Simulation summary

Within HSE06 on r²SCAN geometries, an O atom (bonded to 1 Ga and 2 Zn; 3.61 Å from the defect) at an O vacancy (charge +2; the missing O was bonded to 1 In, 1 Ga and 1 Zn; nearest metals Zn at 2.3 Å, In at 2.6 Å, Ga at 2.7 Å, Zn at 3.2 Å and In at 3.4 Å) in InGaZnO4 in the amorphous state (remark: such values missed their lab check; a learned potential made the glass) is found to have a ¹⁷O quadrupole coupling constant (C_Q) of 5.57 MHz.